Calculated properties

We ran HSE on K2O8SSe (P1, triclinic) (remark: doubtful: it relaxed to a cell whose proportions differ from the given one's by over 8%) and found that its energy of mixing from KSO4 and KSeO4 in the P-1 structure is 2.020 meV/atom.